First-principles data

| crystal | symmetry | theory | result |
|---|---|---|---|
| Pd2SeS4 | Cmcm | HSE06 | calculated minimum direct energy gap 1.32 eV |
| Na3BO3 | Pmmn | HSE06 | calculated minimum direct energy gap 4.49 eV; mass per unit volume 2.39 g cm⁻³; signed distance to the hull of all other phases (positive above) 105 meV per atom |